First-principles data

InAlP2 (P-4m2), Si on P's site
functional: r²SCAN
unpaired electrons (charge +1): 0.0
unpaired electrons (charge 0): 1
unpaired electrons (charge -1): 0.0
local moment on the Si atom (charge 0, in its PAW sphere): 0.14 μB